Q: What does rev-vdW-DF2 give for the decomposition of surface-bound NCCN to 2 surface-bound CN fragments on the Mo(110) facet (remark: not checked against measurements)?
A: The reaction energy with each species adsorbed separately is -1.04 eV.

Task: estimate the optB88-vdW//r²SCAN+rVV10 result for the reaction HfCl4 → HfCl3* + Cl* at a full inhibitor layer of iodoethane (bound by EtI → C2H4* + I* + ½ H2; 2.5 per nm²), less one molecule per cell, on clean Ru(0001) (A = 1.57 nm² per cell) (remark: not checked against measurements).
Answer: reaction energy from the separated reactants to the adsorbed products -2.18 eV

Q: What does HSE06-D3(BJ)//r²SCAN+rVV10 give for the reaction O-Hf(C5H5)(NMe2)2* + NH3 → O-Hf(C5H5)(NH2)(NMe2)* + HNMe2 (co-reactant's ligand exchange; following O-H* + HfCp(NMe2)3 → O-Hf(C5H5)(NMe2)2* + HNMe2; the grafted Hf is bonded to one O of the surface) on α-cristobalite SiO2(101) with 4.9 single silanols per nm² (1.63 nm² cell) (remark: not checked against measurements; other bonds change too)?
A: The reaction energy after desorption of the gaseous product, relative to the separated reactants is 0.11 eV, the reaction energy ΔE, separated reactants → adsorbed products (before desorption) is -0.30 eV and the E$_{des}$ of the gaseous product is 0.40 eV.

Q: What does r²SCAN+rVV10//rev-vdW-DF2 give for the reaction AlH2(hfac)* → AlH(hfac)* + H* on Rh(111) (hfac: hexafluoroacetylacetonate) (remark: this method puts whole depositions too far uphill; the slab's lower magnetic state isn't used)?
A: The reaction energy with each species adsorbed separately is -0.75 eV.

Q: What does optB88-vdW//rev-vdW-DF2 give for the reaction Ir(MeCp)* → Ir* + (MeCp)* on Ir(211) (remark: this method puts whole depositions too far uphill)?
A: The reaction energy with each species adsorbed separately is 0.03 eV.